DFT results

At the a mean-field microkinetic model on optB88-vdW//rev-vdW-DF2 (worse than guessing on published processes) level, thermal-mode ALD of NiSi, step 1 Ni(CH2CHCH2)2, step 2 SiH4, step 3 H2, on the NiSi(111) growth surface with both Ni and Si in the terminating layer (doses: 10 Pa for 2 s then 100 Pa for 10 s then 100 Pa for 10 s, with 5 s purges) (remark: this model missed its lab check; growth from the precursor alone may be false; the model has no sink for the precursor's carbon, so any that stays limits growth; unlimited, CVD-like growth from an endless supply of gas, off the film's composition, with solid C favoured; the amount may depend on the film's assumed reach; the precursor alone deposits more if its residues can form a compound) shows a net per-cycle Ni growth at 400 °C of 38 atoms/nm² and a net per-cycle Si growth at 400 °C of 77 atoms/nm².
At the HSE06-D3(BJ)//r²SCAN+rVV10 level, the etch step *OH + *OH → *O + H2O(g) (H2O forming from OH and a neighbouring OH; once the site has reacted with 2 HBr) on clean surface of amorphous HfO2 (1.19 nm² cell) (remark: not checked against measurements; one patch of a glass that a learned potential made; the initial surface may have a lower form) shows a reaction energy to the separated products of 1.70 eV and a surface reaction energy before product desorption of 0.59 eV.
At the B2GP-PLYP-D3(BJ)//ωB97X-D3(BJ) level, the gas-phase dissociative electron attachment e⁻ + MgMe(NH2) → Mg(NH2) + CH3⁻ (remark: not checked against measurements) shows a thermochemical threshold E_th(0 K) of 2.71 eV.
According to r2SCAN, an O atom (bonded to 2 Ga and 1 Zn; 2.43 Å from the defect) at an O vacancy (charge +2; the missing O was bonded to 3 Ga; nearest metals Ga at 2.0 Å, Ga at 2.2 Å, Ga at 2.4 Å, Zn at 3.1 Å and Ga at 3.1 Å) in amorphous Ga-Zn-O with Ga:Zn = 2:1 (remark: such values missed their lab check; a learned potential made the glass; the sign means little, as η is near 1) has a ¹⁷O quadrupole coupling constant (C_Q) of -5.74 MHz and an asymmetry parameter of the nuclear quadrupole interaction of 0.91.